DFT results

* Sr3Zn5 [Fdd2]: DFT-r2SCAN cell volume per atom 28.3 Å³/atom
* ThPtGa [P-62m]: DFT-r2SCAN cell volume per atom 21.2 Å³/atom
* Sm3AgC [Pm-3m]: DFT-r2SCAN cell volume per atom 25.2 Å³/atom
* Ho2CoPa4O14 [P42/mnm]: r2SCAN+U cell volume per atom 14.8 Å³/atom